Simulation summary

Crystal  Space group  System  Functional  Remark  Electron effective mass m* [m_e]  measured
K2SnCl6  Fm-3m  -1.2% uniaxial strain along [110]  DFT (LDA)  -  0.36  -
Mg2YPO6  Cc  on the lattice of Mg2YVO6  DFT (PBE)  -  0.44  -
La<sub>4</sub>Y<sub>2</sub>O<sub>9</sub>  C2/m, no. 12  +2% (001) biaxial strain  LAK  -  1.31  -
BaO<sub>6</sub>BrCl  Cc, no. 9  -  PBE+D3  doubtful  1.77  -
Ti3SnO8  C2/m  +2.4% biaxial strain in the (001) plane, other dimensions held  DFT (LDA)  -  0.71  -
Cd3ZnS2Se2  R3m  -3% biaxial strain in the (11-20) plane  DFT (PBEsol)  -  0.09  -
SiO2  P6322  -  DFT (PBE)  -  0.56  SiO2 (amorphous): electron mass = 0.5 m_e (film, tunnelling effective mass, thermally grown thin oxide, Fowler-Nordheim tunnelling)
TiO2  P6222  -  TPSS  -  1.18  TiO2 (anatase, I41/amd): electron mass = 1 m_e (approximate)
ordered Hg<sub>0.5</sub>Cd<sub>0.5</sub>S<sub>0.75</sub>Se<sub>0.25</sub>  P3m1, no. 156  -  mBJ  -  0.16  -
ordered Mg<sub>0.6</sub>Zn<sub>0.4</sub>O  R-3m, no. 166  -  r2SCAN+rVV10  -  0.36  -
ordered Mg<sub>0.25</sub>Zn<sub>0.75</sub>O  P3m1, no. 156  +1% axial strain in the [0001] direction  DFT (PBEsol)  doubtful: the differences between the cells may be largely numerical noise or rounding  0.19  -
titanium orthosilicate (TiSiO<sub>4</sub>)  Cmmm, no. 65  +1% (010) biaxial strain  DFT (LDA)  -  0.77  -